Simulation summary

compound & symmetry & case & functional & remark & result \\
\hline
HfTi3O8 & Immm & +1.5% biaxial strain in the (001) plane & HSE06 & - & theoretical electronic band gap 3.44 eV \\
Mo2Fe2NiSi4 & P3m1 & - & MACE-MPA-0 (machine-learned potential) & - & ΔE_f -0.13 eV atom⁻¹ \\
Na3MoI6 & Fm-3m & at 15 GPa & LDA & - & electronic DOS in a window of about ±0.2 eV centered on the Fermi energy 0.594 states/eV per atom \\
Nb2TiWS8 & Cm & - & r²SCAN & doubtful: it includes the strain energy of another functional's geometry & ΔE_f -0.88 eV atom⁻¹ \\
Sr3HfTi2O9 & P4/mmm & - & PBE & doubtful & harmonic mean of the directional hole effective masses 1.671 m0 \\
Cd3SeTe2 & P3m1 & - & PET-OMAD-S (machine-learned potential) & - & wavenumber of the lowest-lying optical phonon at the Brillouin zone centre (negative if imaginary) 27.12 cm⁻¹ \\
tellurium-I & - & under biaxial strain of -3% in the (0001) plane & LDA & - & wavenumber of the lowest-lying optical phonon at the Brillouin zone centre (negative if imaginary) 75.37 cm⁻¹ \\
BaTiO3 (barium titanium oxide) & Pm-3m & lattice parameters set to SrTiO3 values & PBEsol & doubtful & harmonic mean of the directional hole effective masses 1.053 m0 \\